fluorinated Y2O3(111) surface of the bixbyite phase at a F coverage of 3.1 nm⁻², reaction Y* + F* + HCl(g) → YCl* + HF(g) at a top Y atom (originally bonded to 3 O and 3 F), 1.94 nm² slab cell; RPBE//r²SCAN+rVV10 (remark: not checked against measurements); reaction energy of the ligand's uptake: 0.18 eV
(100) face of β-ZrF4, reaction Zr* + F* + Htfac(g) → Zr(tfac)* + HF(g) (tfac = trifluoroacetylacetonate) at a top Zr atom (originally bonded to 6 F), 1.54 nm² slab cell; HSE06-D3(BJ)//r²SCAN+rVV10 (remark: not checked against measurements); reaction energy of the ligand's uptake: -0.84 eV
MgF2(110), reaction MgCl* + F* + HCl(g) → MgCl2* + HF(g) at a top Mg atom (originally bonded to 5 F), 1.58 nm² cell; rev-vdW-DF2//r²SCAN+rVV10 (remark: not checked against measurements; a state may be metastable); reaction energy of the ligand's uptake: 0.34 eV
α-cristobalite SiO2(101) with 4.9 F per nm², reaction Si* + F* + CF3COOH(g) → Si(CF3COO)* + HF(g) at a top Si atom (originally bonded to 3 O and 1 F), 1.63 nm² cell; RPBE//r²SCAN+rVV10 (remark: not checked against measurements); reaction energy of the ligand's uptake: 0.81 eV
(100) LiF surface, reaction Li* + CO(g) → Li(CO)* at a top Li atom (originally bonded to 5 F), 1.18 nm² slab cell; ωB97M-V//r²SCAN+rVV10 (remark: not checked against measurements); reaction energy of the ligand's uptake: -0.14 eV
clean (10-10)-oriented slab of wurtzite ZnO, reaction Zn* + iPrOH(g) → Zn(OiPr)* + H* (on O) at a top Zn atom (originally bonded to 3 O), 1.34 nm² slab cell; HSE06-D3(BJ)//r²SCAN+rVV10 (remark: not checked against measurements); reaction energy of the ligand's uptake: -1.40 eV
MgCl2(10-14), reaction Mg(acac)* + Cl* + Hacac(g) → Mg(acac)2* + HCl(g) at a top Mg atom (originally bonded to 5 Cl), 1.56 nm² cell; r²SCAN+rVV10 (remark: not checked against measurements); reaction energy of the ligand's uptake: -0.26 eV
InF3(01-12), reaction In* + F* + HCOOH(g) → In(HCOO)* + HF(g) at a top In atom (originally bonded to 6 F), 1.17 nm² cell; ωB97M-V//r²SCAN+rVV10 (remark: not checked against measurements); reaction energy of the ligand's uptake: -0.65 eV
(110) ZnF2 surface, reaction Zn(Me2amd)* + F* + H(Me2amd)(g) → Zn(Me2amd)2* + HF(g) (Me2amd = N,N'-dimethylacetamidinate) at a top Zn atom (originally bonded to 5 F), 1.65 nm² slab cell; HSE06-D3(BJ)//r²SCAN+rVV10 (remark: not checked against measurements; a state may be metastable); reaction energy of the ligand's uptake: 0.21 eV
bare CoO(100), reaction Co(acac)* + Hacac(g) → Co(acac)2* + H* (on O) at a top Co atom (originally bonded to 5 O), 1.42 nm² cell; HSE06-D3(BJ)//r²SCAN+rVV10 (remark: not checked against measurements); reaction energy of the ligand's uptake: -1.35 eV
non-crystalline Al2O3 with 7.2 F atoms per square nanometre, reaction Al* + F* + HI(g) → AlI* + HF(g) at a top Al atom (originally bonded to 2 O and 2 F), 1.11 nm² slab cell; HSE06-D3(BJ)//r²SCAN+rVV10 (remark: not checked against measurements; one patch of a glass that a learned potential made; the surface is metastable, as it has a lower form); reaction energy of the ligand's uptake: 0.14 eV
(111)-oriented Cu2O with a clean surface, reaction Cu* + Hacac(g) → Cu(acac)* + H* (on O) at a top Cu atom (originally bonded to 1 O), 1.24 nm² slab cell; r²SCAN+rVV10 (remark: not checked against measurements); reaction energy of the ligand's uptake: -1.44 eV
six-coordinated surface site of GaF3(01-12), reaction GaCl2* + F* + SiCl4(g) → GaCl3* + SiFCl3(g) at a top Ga atom (originally bonded to 6 F), 2.01 nm² slab cell; r²SCAN+rVV10 (remark: not checked against measurements; a state may be metastable); reaction energy of the ligand's uptake: 0.08 eV
α-AlF3(01-12) at its fivefold site, reaction Al(SCH3)* + F* + CH3SH(g) → Al(SCH3)2* + HF(g) at a top Al atom (originally bonded to 5 F), 1.92 nm² cell; rev-vdW-DF2//r²SCAN+rVV10 (remark: not checked against measurements; a state may be metastable); reaction energy of the ligand's uptake: 1.11 eV
β-ZrF4(100) decorated with a single ZrF4 unit, reaction Zr(C2H5)* + F* + C2H6(g) → Zr(C2H5)2* + HF(g) at the added Zr atom (originally bonded to 6 F), 1.54 nm² slab cell; rev-vdW-DF2//r²SCAN+rVV10 (remark: not checked against measurements); reaction energy of the ligand's uptake: 2.28 eV
δ-ZnCl2 cut to expose its (100) plane, reaction Zn* + PMe3(g) → Zn(PMe3)* at a top Zn atom (originally bonded to 4 Cl), 1.82 nm² slab cell; RPBE//r²SCAN+rVV10 (remark: not checked against measurements); reaction energy of the ligand's uptake: -0.26 eV
amorphous AlOF, reaction Al* + F* + Si(CH3)3(OCH3)(g) → Al(OCH3)* + SiF(CH3)3(g) at a top Al atom (originally bonded to 4 F and 2 O), in a rebuilt form of the surface, 1.39 nm² cell; rev-vdW-DF2//r²SCAN+rVV10 (remark: not checked against measurements; one site of one small amorphous model); reaction energy of the ligand's uptake: -0.45 eV
fluorinated anatase TiO2 (101) slab with 10.3 F atoms per square nanometre, reaction Ti* + F* + SiCl4(g) → TiCl* + SiFCl3(g) at a top Ti atom (originally bonded to 4 O and 2 F), 1.16 nm² slab cell; RPBE//r²SCAN+rVV10 (remark: not checked against measurements); reaction energy of the ligand's uptake: -0.15 eV
bare bixbyite In2O3(111), reaction In* + Hacac(g) → In(acac)* + H* (on O) at a top In atom (originally bonded to 5 O), 1.78 nm² cell; RPBE//r²SCAN+rVV10 (remark: not checked against measurements; a state may be metastable); reaction energy of the ligand's uptake: -0.54 eV
clean Sc2O3(111) slab with the bixbyite structure, reaction Sc* + CF3COOH(g) → Sc(CF3COO)* + H* (on O) at a top Sc atom (originally bonded to 5 O), 1.67 nm² slab cell; RPBE//r²SCAN+rVV10 (remark: not checked against measurements; a state may be metastable); reaction energy of the ligand's uptake: -1.53 eV
(010) surface of fluorinated β-Ga2O3, 11.6 F atoms/nm², reaction Ga* + F* + CH4(g) → Ga(CH3)* + HF(g) at a top Ga atom (originally bonded to 3 F and 2 O), 1.37 nm² slab cell; HSE06-D3(BJ)//r²SCAN+rVV10 (remark: not checked against measurements; the surface is metastable, as it has a lower form); reaction energy of the ligand's uptake: 0.69 eV
fluorinated monoclinic ZrO2(-111), with 18.0 F per nm², reaction Zr* + F* + Hhfac(g) → Zr(hfac)* + HF(g) at a top Zr atom (originally bonded to already come out onto the surface, 6.4 Å from its site, and has 6 F), in a rebuilt form of the surface, 1.33 nm² cell; HSE06-D3(BJ)//r²SCAN+rVV10 (remark: not checked against measurements; the surface has many rebuilt forms, and lower ones may exist; the surface is metastable, as it has a lower form); reaction energy of the ligand's uptake: -0.35 eV
fluorinated rutile SnO2(110), with 9.3 F per nm², reaction Sn* + F* + Hhfac(g) → Sn(hfac)* + HF(g) at a top Sn atom (originally bonded to 5 O and 1 F), 1.29 nm² cell; RPBE//r²SCAN+rVV10 (remark: not checked against measurements; sensitive to the slab's thickness); reaction energy of the ligand's uptake: 1.44 eV
HfF4(100) with one added HfF4 unit, reaction Hf* + PMe3(g) → Hf(PMe3)* at the added Hf atom (originally bonded to 6 F), 1.52 nm² cell; r²SCAN+rVV10 (remark: not checked against measurements); reaction energy of the ligand's uptake: -1.58 eV
(0001) LaF3 surface, reaction La(hfac)2* + F* + Hhfac(g) → La(hfac)3* + HF(g) at a top La atom (originally bonded to 9 F), 1.33 nm² slab cell; ωB97M-V//r²SCAN+rVV10 (remark: not checked against measurements; a state may be metastable; crowded by its periodic images); reaction energy of the ligand's uptake: 0.35 eV
(10-14) FeCl2 surface, reaction Fe* + Cl* + H2(g) → FeH* + HCl(g) at a top Fe atom (originally bonded to 5 Cl), 1.50 nm² slab cell; r²SCAN+rVV10 (remark: not checked against measurements; a structure isn't fully relaxed); reaction energy of the ligand's uptake: 1.72 eV
SnF4(001), reaction Sn(NMe2)* + F* + HNMe2(g) → Sn(NMe2)2* + HF(g) at a top Sn atom (originally bonded to 6 F), 1.65 nm² cell; r²SCAN+rVV10 (remark: not checked against measurements; a state may be metastable); reaction energy of the ligand's uptake: 0.46 eV
surface-fluorinated monoclinic HfO2(-111) (F coverage: 18.3 atoms/nm²), reaction Hf(NH3)* + NH3(g) → Hf(NH3)2* at a top Hf atom (originally bonded to already come out onto the surface, 6.3 Å from its site, and has 6 F), 1.31 nm² cell of a rebuilt version of the surface; rev-vdW-DF2//r²SCAN+rVV10 (remark: not checked against measurements; the surface has many rebuilt forms, and lower ones may exist; the surface is metastable, as it has a lower form); reaction energy of the ligand's uptake: -1.48 eV
adsorbate-free amorphous HfO2, reaction Hf(Me2amd)* + H(Me2amd)(g) → Hf(Me2amd)2* + H* (on O) (Me2amd = N,N'-dimethylacetamidinate) at a top Hf atom (originally bonded to 5 O), 1.19 nm² slab cell; rev-vdW-DF2//r²SCAN+rVV10 (remark: not checked against measurements; a state may be metastable; one patch of a glass that a learned potential made); reaction energy of the ligand's uptake: -0.23 eV
HfOF2 in the amorphous phase, reaction Hf(CH3)3* + F* + Al(CH3)3(g) → Hf(CH3)4* + AlF(CH3)2(g) at a top Hf atom (originally bonded to 6 F), 1.39 nm² slab cell; ωB97M-V//r²SCAN+rVV10 (remark: not checked against measurements; one site of one small amorphous model); reaction energy of the ligand's uptake: 0.40 eV
YF3(010), reaction Y(NMe2)* + F* + HNMe2(g) → Y(NMe2)2* + HF(g) at a top Y atom (originally bonded to 8 F), 1.66 nm² cell; RPBE//r²SCAN+rVV10 (remark: not checked against measurements; a state may be metastable); reaction energy of the ligand's uptake: 2.26 eV
α-Fe2O3 (01-12), clean surface, reaction Fe* + HCOOH(g) → Fe(HCOO)* + H* (on O) at a top Fe atom (originally bonded to 5 O), 1.35 nm² slab cell; rev-vdW-DF2//r²SCAN+rVV10 (remark: not checked against measurements); reaction energy of the ligand's uptake: -1.63 eV